First-principles data

Q: What does DFT-PBEsol give for BAlSb2 (P3m1)?
A: The V/N is 23 A^3/atom.